Computed values

We ran r2SCAN on a (110)-oriented VIr3In2 surface (P4/mmm, no. 123) (8.2 Å thin film) and found that its work function is 4.7 eV.
When a Ta atom occupying a Mo lattice site in TiWMo2Co12 (P-6m2, no. 187) (1 in every 6 substituted) is calculated with HSE06, the substitution energy is -1.4 eV.
We ran PBEsol on a C atom occupying a P lattice site (site 3 of 5) in Mo8P5 (Pm, no. 6) (1 in every 10 substituted) and found that its substitution energy is 2.1 eV.
When a (100)-oriented Hf2IrSi2 surface (Immm, no. 71) (7.5 Å thin film) is calculated with TM, the work function is 4.4 eV.